an N vacancy with added H near the SiO2/GaN(1-100) interface (located in GaN, interface 1 at a distance of 0.5 Å) was studied in TASK (remark: one site in one model; the passivant doesn't stay bonded at the defect; the same calculation in HSE06 missed its lab check), where its (0/-1) charge transition level above the VBM of GaN equals 3.07 eV.
an O vacancy with 2 N in place of 2 O beside it near the interface of Al2SiO5 on GaN(0001) (a-Al2SiO5/GaN(0001) Ga-face, interface 1, 0.8 Å into the a-Al2SiO5) was studied in HSE (remark: one site in one model; a metastable level; includes a wider rearrangement of the stack; its depth differs with its charge; this method missed its lab check), where its (+1/0) charge transition level above the VBM of GaN equals 0.46 eV.
F on N's site near the interface of Si3N4 on the polar faces of GaN (3.2 Å into the GaN from interface 1, the Ga face, (0001), of GaN against Si3N4) was studied in TASK (remark: one site in one model; a metastable level in HSE06; the same calculation in HSE06 missed its lab check), where its (+2/+1) charge transition level above the VBM of GaN equals 2.42 eV and its (+1/0) charge transition level above the VBM of GaN equals 2.05 eV.
V_N near the Al2O3/GaN(0001) interface (0.9 Å deep in GaN, interface 2, N-face (000-1) GaN/Al2O3) was studied in r²SCAN (remark: one site in one model; a metastable level in HSE06; includes a wider rearrangement of the stack; the defect moves or rebonds away from this site; an unsure charge correction; the same calculation in HSE06 missed its lab check), where its (+3/+2) charge transition level above the VBM of GaN equals 1.71 eV.